Computed values

crystal & symmetry & case & theory & remark & result \\
\hline
a-In–Ga–Zn–O with cation ratio In:Ga:Zn = 3:1:1 & - & 14 Zn atoms, quenched structure 2, no defects & HSE06 on r2SCAN geometries & such values missed their lab check; a learned potential made the glass & mean size of the quadrupole coupling C_Q of ⁶⁷Zn (over all) 20.3 MHz; mean size of the quadrupole coupling C_Q of ⁶⁷Zn (over the 9 bonded to 4 O) 20.4 MHz; mean size of the quadrupole coupling C_Q of ⁶⁷Zn (over the 5 bonded to 5 O) 20.2 MHz \\
Mo & Im$\bar{3}$m & freestanding (110) thin film (t = 1.34 nm), [001] transport, 6 ML slab, 300 K & RPBE on rescaled r2SCAN geometries & not checked against measurements & ballistic conductance per width (Fermi level shifted by -0.2 eV) 23.3 G₀/nm; ballistic conductance per width (Fermi level shifted by -0.1 eV) 23.4 G₀/nm; ballistic conductance per width (Fermi level shifted by +0.1 eV) 25.5 G₀/nm; ballistic conductance per width (Fermi level shifted by +0.2 eV) 27.2 G₀/nm \\
CH$_{3}$CH$_{2}$I adsorbate on Co(0001) & - & - & detailed balance with unit sticking on r2SCAN+rVV10//rev-vdW-DF2 & the same calculation in rev-vdW-DF2 missed its lab check on binding energies & log10 of the desorption rate constant in s⁻¹ (200 °C) 3.9; log10 of the desorption rate constant in s⁻¹ (300 °C) 5.9; log10 of the desorption rate constant in s⁻¹ (400 °C) 7.4 \\
intermediate in the aqueous oxidation of the Si-H bond of SiF3-H by H2O2 & - & 3 further explicit waters, etchant at 1 mol/L, multistep oxidation; at this point: adduct & B3LYP-D4/C-PCM & - & Si-H distance (bond to the leaving group) 1.477 Å; Si-O distance (new bond) 1.804 Å; angle between the new bond and the bond to the leaving group 83 degrees \\
Si0.5Ge0.5(100)-(2×1), with one H on each dimer atom & - & reaction Si-H* + SiMe3(NMe2) → Si-SiMe3* + HNMe2 (ligand exchange on a hydrogen-ended surface), 1.22 nm² cell & RPBE//r2SCAN+rVV10 & not checked against measurements; one random arrangement of the alloy & adsorption energy before reaction (negative if bound) 0.35 eV; reaction energy (from the separated reactants to the separated products) 0.33 eV; reaction energy (from the separated reactants to the adsorbed products, before desorption) 0.55 eV; desorption energy of the gaseous product -0.22 eV \\
aqueous H⁺ dissociation ([La(OH)$_{3}$(H$_{2}$O)$_{4}$] = [La(OH)$_{4}$(H$_{2}$O)]⁻ + 2 H$_{2}$O + H⁺) & - & - & ωB97M-V/C-PCM//B3LYP-D4 with no outer waters and a literature proton hydration energy & the same calculation in ωB97M-V/SMD missed its lab check & pKa at 25 °C 11.2 \\
Pd2Al3 & P-3m1 & stoichiometric crystal & r2SCAN + transition-state theory with r2SCAN vibrations & this method missed its lab check on diffusion in compounds; a lower path may exist & Arrhenius activation energy at 300 °C of the net-transport (not tracer) diffusivity of Al (along c) 1.20 eV; log10 of the net-transport (not tracer) diffusivity of Al in cm²/s at 100 °C (along c) -17.4; log10 of the net-transport (not tracer) diffusivity of Al in cm²/s at 300 °C (along c) -11.8; log10 of the net-transport (not tracer) diffusivity of Al in cm²/s at 400 °C (along c) -10.2; prefactor of the net-transport (not tracer) diffusivity of Al (along c) 0.06 cm²/s; activation volume of the net-transport (not tracer) diffusivity of Al (along c) -0.63 atomic volumes \\
one Sn atom on free-standing monolayer 1H-MoS2 with a vacancy of one Mo and all its six S neighbours & - & - & HSE06+rVV10 on r2SCAN+rVV10 geometries & the same calculation in r2SCAN+rVV10 missed its lab check; the empty opening is metastable & binding energy (at its deepest site, against the free atom, positive if bound) 7.75 eV; energy relative to an adatom on the pristine sheet (at its deepest site) -6.60 eV \\
amorphous In-Ga oxide (In:Ga = 1:1) & - & In atom (bonded to 5 O; 2.62 Å from the defect) at interstitial H (charge -1; as a hydroxyl; nearest metals In at 2.6 Å, In at 2.7 Å, Ga at 2.8 Å, In at 2.8 Å and In at 3.0 Å) & HSE06 on r2SCAN geometries & such values missed their lab check, which had only other elements; a learned potential made the glass; the structure isn't a minimum in HSE06; metals trap two of the electrons, and in HSE06 such forms are almost never as stable as charge +1; includes a lasting rearrangement of the glass; the sign means little, as η is near 1 & quadrupole coupling C_Q of ¹¹⁵In 313 MHz \\
unsupported 4-cation-layer (011) slab cleaved from ferroelectric o-ZrO$_{2}$ (Pca21) & - & polar along c, each face carrying 3 H$_{2}$O per 38 Å² cell, with 1 H⁺ fewer on the positive face and 1 more on the negative face & PBEsol on r2SCAN+rVV10 geometries & not checked against measurements; rough, as the bare film leaves this phase & energy change from the bare film (per cell, taking up H2O, negative if favorable) -6.279 eV \\
C adlayer on the Si-terminated C54 TiSi$_{2}$(111) surface & - & surface cell area 1.36 nm² & rev-vdW-DF2 & not checked against measurements; the surface itself rearranges; lies above a mixture of thinner and denser layers in rev-vdW-DF2 & mean formation energy per adsorbate (8.8 per nm², against CH4(g) and H2(g)) 1.94 eV; mean formation energy per adsorbate (9.5 per nm², against CH4(g) and H2(g)) 1.95 eV \\
gas-phase dissociation MgCl(NHMe)⁺ → MgCl + NHMe⁺ (rearranged) & - & - & ωB97M-V//ωB97X-D3(BJ) & not checked against measurements & dissociation energy at 0 K 1.04 eV \\